First-principles data

[r²SCAN] Ge₅Si₃O₁₆ [C2]: modulus of rigidity = 31 GPa, E-modulus = 61 GPa
[r²SCAN] Zr4Sb2O13 [C2/c]: modulus of rigidity = 84 GPa, E-modulus = 218 GPa
[r²SCAN] LiBe₃BO₅ [P2₁]: modulus of rigidity = 144 GPa, E-modulus = 350 GPa
[r2SCAN+U+rVV10] RbFe₁₂Si₁₆O₄₈ [C2]: modulus of rigidity = 25 GPa, E-modulus = 67 GPa
[r2SCAN+U] MnF₃ [C2/c]: modulus of rigidity = 23 GPa, E-modulus = 54 GPa
[r2SCAN+U] Mn₃FeRe₃F₂₁ [Cc]: modulus of rigidity = 20 GPa, E-modulus = 47 GPa
[r2SCAN+rVV10] TeS₇ [P2₁2₁2₁]: modulus of rigidity = 5 GPa, E-modulus = 13 GPa
[PBEsol] Na₂Cd₂OTe₂ [I4/mmm]: modulus of rigidity = 13 GPa, E-modulus = 36 GPa